DFT results

amorphous mixed oxide of indium, gallium and zinc in the atomic proportions 2:1:2, In atom (with a share of the trapped electrons; neighbours O at 2.21, 2.22, 2.34 and 2.64 Å; nearest metal Ga at 3.09 Å; 1.89 Å from the defect) at an O vacancy (charge 0; the missing O was bonded to 2 In and 1 Zn; nearest metals In at 1.9 Å, Zn at 2.3 Å, Zn at 2.6 Å, In at 2.7 Å and Zn at 3.2 Å) by LAK on r2SCAN geometries (remark: such values missed their lab check, which had only other elements; a learned potential made the glass; it may ionize in a larger cell) => quadrupole coupling C_Q of ¹¹⁵In -201 MHz, field-gradient asymmetry η 0.30
amorphous In-Zn-O with In:Zn = 2:1, In atom (bonded to 5 O; 3.33 Å from the defect) at an O vacancy (charge +2; the missing O was bonded to 3 In; nearest metals In at 2.0 Å, In at 2.3 Å, Zn at 3.3 Å, In at 3.3 Å and In at 3.6 Å) by HSE06 on r2SCAN geometries (remark: such values missed their lab check, which had only other elements; a learned potential made the glass; the structure isn't a minimum in HSE06; includes a lasting rearrangement of the glass) => quadrupole coupling C_Q of ¹¹⁵In -216 MHz
amorphous mixed oxide of indium, gallium and zinc in the atomic proportions 10:1:1, In atom (bonded to 5 O at 2.08 to 2.25 Å), defect-free, quenched sample 5 by HSE06 on r2SCAN geometries (remark: such values missed their lab check, which had only other elements; a learned potential made the glass) => quadrupole coupling C_Q of ¹¹⁵In 319 MHz
In2O3 (amorphous), In atom (bonded to 6 O; to 5 O without the defect; 2.68 Å from the defect) at interstitial H (charge -1; as a hydroxyl; nearest metals In at 2.6 Å, In at 2.7 Å, In at 2.7 Å, In at 2.9 Å and In at 2.9 Å) by r2SCAN (remark: such values missed their lab check, which had only other elements; a learned potential made the glass; metals trap two of the electrons, and in HSE06 such forms are almost never as stable as charge +1; includes a lasting rearrangement of the glass) => quadrupole coupling C_Q of ¹¹⁵In -205 MHz, field-gradient asymmetry η 0.28
amorphous mixed oxide of indium, gallium and zinc in the atomic proportions 4:1:1, In atom (with a share of the trapped electrons; neighbours O at 2.09, 2.10, 2.21 and 2.29 Å; nearest metal In at 2.97 Å; 1.62 Å from the defect) at an O vacancy (charge 0; the missing O was bonded to 4 In; nearest metals In at 1.6 Å, In at 1.9 Å, In at 2.0 Å, In at 2.7 Å and In at 3.6 Å) by LAK on r2SCAN geometries (remark: such values missed their lab check, which had only other elements; a learned potential made the glass) => quadrupole coupling C_Q of ¹¹⁵In -204 MHz, field-gradient asymmetry η 0.65
amorphous In-Zn oxide (In:Zn = 5:1), In atom (bonded to 6 O; to 5 O without the defect; 2.86 Å from the defect) at interstitial H (charge -1; as a hydroxyl; nearest metals In at 2.5 Å, In at 2.5 Å, In at 2.6 Å, In at 2.9 Å and In at 2.9 Å) by r2SCAN (remark: such values missed their lab check, which had only other elements; a learned potential made the glass; the structure isn't a minimum in HSE06; it may ionize in a larger cell; metals trap two of the electrons, and in HSE06 such forms are almost never as stable as charge +1; includes a lasting rearrangement of the glass) => quadrupole coupling C_Q of ¹¹⁵In -171 MHz, field-gradient asymmetry η 0.24
amorphous mixed oxide of indium, gallium and zinc in the atomic proportions 5:1:6, In atom (bonded to 5 O; to 6 O without the defect; 2.90 Å from the defect) at interstitial H (charge -1; as a hydroxyl; nearest metals Zn at 2.3 Å, Zn at 2.6 Å, In at 2.7 Å, In at 2.9 Å and In at 2.9 Å) by HSE06 on r2SCAN geometries (remark: such values missed their lab check, which had only other elements; a learned potential made the glass; it may ionize in a larger cell; metals trap two of the electrons, and in HSE06 such forms are almost never as stable as charge +1; includes a lasting rearrangement of the glass) => quadrupole coupling C_Q of ¹¹⁵In -171 MHz
amorphous mixed oxide of indium, gallium and zinc in the atomic proportions 1:3:6, In atom (neighbours O at 2.10, 2.20, 2.25 and 2.27 Å; H at 1.78 Å; nearest metal Zn at 2.95 Å; 1.78 Å from the defect) at an O vacancy holding one H (charge -1; as H on metal; the missing O was bonded to 1 In, 1 Ga and 2 Zn; nearest metals Zn at 1.5 Å, Ga at 1.7 Å, Zn at 2.0 Å, In at 2.6 Å and Ga at 3.5 Å) by r2SCAN (remark: such values missed their lab check, which had only other elements; a learned potential made the glass; metals trap two of the electrons, and in HSE06 such forms are almost never as stable as charge +1) => quadrupole coupling C_Q of ¹¹⁵In -350 MHz, field-gradient asymmetry η 0.46
amorphous In-Zn-O with In:Zn = 1:1, In atom (bonded to 5 O; 3.80 Å from the defect) at an O vacancy (charge +2; the missing O was bonded to 1 In and 3 Zn; nearest metals In at 1.9 Å, Zn at 2.2 Å, Zn at 2.6 Å, Zn at 3.0 Å and Zn at 3.3 Å) by r2SCAN (remark: such values missed their lab check, which had only other elements; a learned potential made the glass; includes a lasting rearrangement of the glass; the sign means little, as η is near 1) => quadrupole coupling C_Q of ¹¹⁵In -235 MHz, field-gradient asymmetry η 0.93
amorphous mixed oxide of indium, gallium and zinc in the atomic proportions 3:2:1, In atom (bonded to 5 O and 1 H; to 6 O without the defect; 2.02 Å from the defect) at an O vacancy holding one H (charge +1; as H on metal; the missing O was bonded to 1 In, 1 Ga and 1 Zn; nearest metals Ga at 1.7 Å, In at 2.0 Å, Zn at 3.2 Å, Ga at 3.2 Å and In at 3.7 Å) by LAK on r2SCAN geometries (remark: such values missed their lab check, which had only other elements; a learned potential made the glass; includes a lasting rearrangement of the glass) => quadrupole coupling C_Q of ¹¹⁵In 218 MHz
amorphous mixed oxide of indium, gallium and zinc in the atomic proportions 2:3:1, In atom (bonded to 6 O at 2.08 to 2.55 Å), defect-free, quenched sample 3 by r2SCAN (remark: such values missed their lab check, which had only other elements; a learned potential made the glass) => quadrupole coupling C_Q of ¹¹⁵In 123 MHz, field-gradient asymmetry η 0.79
amorphous In-Ga oxide (In:Ga = 1:2), In atom (bonded to 6 O; 3.13 Å from the defect) at interstitial H (charge -1; as a hydroxyl; nearest metals Ga at 2.5 Å, Ga at 2.6 Å, In at 2.9 Å, In at 3.1 Å and Ga at 3.3 Å) by r2SCAN (remark: such values missed their lab check, which had only other elements; a learned potential made the glass; it may ionize in a larger cell; metals trap two of the electrons, and in HSE06 such forms are almost never as stable as charge +1) => quadrupole coupling C_Q of ¹¹⁵In 230 MHz, field-gradient asymmetry η 0.55
amorphous In-Ga-O with In:Ga = 3:1, In atom (with a share of the trapped electrons; neighbours O at 2.11, 2.15 and 2.17 Å; nearest metal In at 2.71 Å; 2.01 Å from the defect) at an O vacancy with one H 3.7 Å away (charge -1; as H on metal; the missing O was bonded to 2 In and 1 Ga; the metals nearest to the vacant site are In at 2.0 Å, In at 2.0 Å, In at 3.4 Å, In at 3.4 Å and In at 3.5 Å) by HSE06 on r2SCAN geometries (remark: such values missed their lab check, which had only other elements; a learned potential made the glass; metals trap two of the electrons, and in HSE06 such forms are almost never as stable as charge +1) => quadrupole coupling C_Q of ¹¹⁵In -498 MHz, field-gradient asymmetry η 0.05
amorphous In-Ga-O with In:Ga = 1:1, In atom (bonded to 5 O; 3.52 Å from the defect) at an O vacancy (charge +2; the missing O was bonded to 3 In and 1 Ga; nearest metals In at 2.4 Å, In at 2.4 Å, Ga at 2.5 Å, In at 2.6 Å and Ga at 3.1 Å) by HSE06 on r2SCAN geometries (remark: such values missed their lab check, which had only other elements; a learned potential made the glass; includes a lasting rearrangement of the glass) => quadrupole coupling C_Q of ¹¹⁵In -208 MHz
amorphous mixed oxide of indium, gallium and zinc in the atomic proportions 3:1:2, In atom (bonded to 5 O; 3.87 Å from the defect) at interstitial H (charge +1; as a hydroxyl; nearest metals Zn at 2.4 Å, In at 2.5 Å, Zn at 2.7 Å, In at 2.8 Å and Ga at 2.8 Å) by LAK on r2SCAN geometries (remark: such values missed their lab check, which had only other elements; a learned potential made the glass) => quadrupole coupling C_Q of ¹¹⁵In -122 MHz
amorphous mixed oxide of indium, gallium and zinc in the atomic proportions 2:1:3, In atom (with a share of the trapped electrons; neighbours O at 2.08, 2.12 and 2.31 Å; nearest metal Zn at 2.61 Å; 1.79 Å from the defect) at an O vacancy holding one H (charge -1; as H on metal; the missing O was bonded to 2 In and 2 Zn; nearest metals Zn at 1.7 Å, In at 1.8 Å, Zn at 2.0 Å, In at 2.4 Å and In at 3.5 Å) by LAK on r2SCAN geometries (remark: such values missed their lab check, which had only other elements; a learned potential made the glass; it may ionize in a larger cell; metals trap two of the electrons, and in HSE06 such forms are almost never as stable as charge +1) => quadrupole coupling C_Q of ¹¹⁵In -452 MHz, field-gradient asymmetry η 0.58